Simulation summary

| crystal | space group | method | remark | ΔH_f [eV/atom] |
|---|---|---|---|---|
| vanadium telluride V3Te | I-42m | AM05 | doubtful: it includes the strain energy of another functional's geometry | 0.07 |